[r²SCAN+D3(BJ)-ATM] AlGa3SiO8 in Cm (remark: doubtful: it includes the strain energy of another functional's geometry): formation energy referenced to the C2/m phases of Al4SiO8 and Ga4SiO8 = -2.030 meV atom⁻¹